Calculations on the reaction O-H* + HfCl4 → O-HfCl3* + HCl on amorphous SiO₂ surface with an OH density of 4.1 nm⁻² (cell footprint 1.45 nm², gas pressure set to 10 Pa) with transition-state theory on rev-vdW-DF2//r2SCAN+rVV10 (remark: this method missed its lab check on sticking probabilities; one patch of a glass that a learned potential made; the slab has a lower form) yield a kB T² d ln k/dT for the reaction from the adsorbed state at 250 °C of 0.44 eV, a common logarithm of the forward reaction rate coefficient (per second, from the adsorbed state) at 250 °C of 8.3, a log10 of the reverse rate constant in s⁻¹ at 250 °C of 9.6 and a log10 of the probability of reaction per gas-surface collision at 250 °C of -0.4.